When a Zn atom (bonded to 4 O; 1.89 Å from the defect) at an O vacancy holding one H (charge -1; as H on metal; the missing O was bonded to 4 Zn; nearest metals Zn at 1.9 Å, Zn at 2.1 Å, Zn at 2.1 Å, Zn at 2.8 Å and Zn at 3.0 Å) in amorphous indium gallium zinc oxide with an atomic ratio of In:Ga:Zn = 1:1:4 is calculated with LAK on r2SCAN geometries (remark: such values missed their lab check; a learned potential made the glass; it may ionize in a larger cell; metals trap two of the electrons, and in HSE06 such forms are almost never as stable as charge +1), the ⁶⁷Zn quadrupole coupling constant (C_Q) is 36.8 MHz.

We ran DFT (PBEsol) on AgLi2Sn (F-43m, no. 216) (r²SCAN geometry) and found that its average carrier speed at the Fermi level is 10.4 ×10⁵ m/s.

When Al on Si's site in α-quartz SiO2 (P3221) (charge +1, spin 1, about C2 symmetry, nucleus: O with 2 Si at 1.59 to 1.64 Å, 2.55 Å from the atom with the most spin, mean of 2 alike) is calculated with r2SCAN on HSE06 geometries (remark: HSE06, which gave the structure, may spread the hole too far; in a test radical the isotropic part was over 25% off the all-electron value), the ¹⁷O isotropic hyperfine coupling constant is -3.23 MHz and the anisotropic part b of the ¹⁷O hyperfine interaction (A∥ = a_iso + 2b) is -6.42 MHz.

We ran PBEsol ΔSCF on r2SCAN+rVV10 geometries on an F atom (in F3S; bonded to S; F-S 1.75 Å; one of 2 alike) of reacted SF6 (split into F3S (on Si) and 3 × F (on Si)) on clean Si(100)-p(2×2) with buckled dimers (at a coverage of 0.85/nm²) (remark: its lab check passed, but had no case like this; other products may be lower) and found that its F 1s BE (vs. E_vac of the adsorbate-free surface, one-point calibration to experiment) is 689.25 eV.

When the band of the symmetric N-H stretch of weakly hydrogen-bonded NH2 bonded to Si (4 modes per cell) at the reacting site before the step N-MoF5* + N2H4 → N-MoF4(NHNH2)* + HF (earlier: MoF6 binds at N-H and loses F as HF; one surface proton had also moved) on NH2/NH-terminated β-Si3N4(0001) (6.0 NH2 nm⁻², 6.0 NH nm⁻²) (1.5 nm² supercell) is calculated with rev-vdW-DF2 (remark: not checked against measurements), the IIR per cell (E ⊥ surface) is 25 km/mol.

When Al(CH3CH(CH2)CH3)3Br → Al(CH3CH(CH2)CH3)3 + Br (all species adsorbed, Al3Ta(110), Al termination) is calculated with optB88-vdW//rev-vdW-DF2 (remark: this method puts whole depositions too far uphill), the ΔE_rxn (species adsorbed separately) is 0.12 eV.

We ran scalar-relativistic r2SCAN on an isolated pair of neutral Na and Ta atoms (lowest electronic state found, spin-unrestricted) and found that its ⟨S²⟩ value at R = 1.2 Å is 6.11, its ⟨S²⟩ value at R = 1.3 Å is 6.11, its ⟨S²⟩ value at R = 1.4 Å is 6.12, its ⟨S²⟩ value at R = 1.5 Å is 6.12, its ⟨S²⟩ value at R = 1.6 Å is 6.12 and its ⟨S²⟩ value at R = 1.8 Å is 6.13.

When a Zn atom (neighbours O at 1.94, 2.15 and 2.26 Å; H at 1.62 Å; nearest metal Zn at 2.80 Å; 1.34 Å from the defect) at an O vacancy holding one H (charge 0; as H on metal; the missing O was bonded to 1 In and 2 Zn; nearest metals Zn at 1.3 Å, Zn at 2.1 Å, In at 2.1 Å, Ga at 3.1 Å and Zn at 3.7 Å) in underdense amorphous InGaZnO4 of density 5.53 g/cm³ is calculated with LAK on r2SCAN geometries (remark: a learned potential made the glass; it may ionize in a larger cell; this form is never the stable one in HSE06), the s-like net spin within the atom's PAW radius is 0.016 electrons, the atomic p spin population (PAW sphere) is 0.030 electrons and the local d spin magnetization in the PAW sphere is 0.014 electrons.

We ran optB88-vdW//r2SCAN+rVV10 on the reaction MoOCl4 → MoOCl3* + Cl* on amorphous Al2O3 surface with 7.2 F atoms per nm² (1.11 nm² surface unit cell) (remark: r2SCAN+rVV10 missed its lab check on barriers; one patch of a glass that a learned potential made; the slab has a lower form) and found that its saddle-point energy relative to the isolated reactants is -0.69 eV.

When half-Heusler AuMgSn ((001)-oriented single crystal, current in the (001) plane at 90° to [110], completely diffuse boundary scattering at the surfaces) is calculated with r2SCAN + a Boltzmann size-effect model (remark: not checked against measurements; its bulk resistivity comes from a calculation that missed its lab check), the film resistivity ρ at t = 5 nm, T = 295 K is 18.2 μΩ-cm, the film resistivity ρ at t = 10 nm, T = 295 K is 13.3 μΩ-cm and the film resistivity ρ at t = 20 nm, T = 295 K is 10.4 μΩ-cm.

We ran r2SCAN+rVV10//rev-vdW-DF2 on the reaction Mo(cyclo[C(CH2CH2)CHCHCHCH])* → Mo* + cyclo[C(CH2CH2)CHCHCHCH]* on Mo(110) (remark: the same calculation in rev-vdW-DF2 missed its lab check; the barrier may be far too high, as the path may not begin at the reactant's lowest pose; DFT didn't follow the whole path) and found that its intrinsic activation energy of the surface step, from the adsorbed reactant is 1.03 eV.

When an O atom (bonded to 4 In; 3.52 Å from the defect) at an O vacancy (charge +2; the missing O was bonded to 3 In and 1 Ga; nearest metals Ga at 2.1 Å, In at 2.2 Å, In at 2.6 Å, In at 2.6 Å and Ga at 3.3 Å) in amorphous In-Ga oxide (In:Ga = 2:1) is calculated with r2SCAN meta-GGA (remark: such values missed their lab check; a learned potential made the glass), the oxygen-17 quadrupolar coupling C_Q is 2.88 MHz and the asymmetry parameter η of the electric field gradient tensor is 0.12.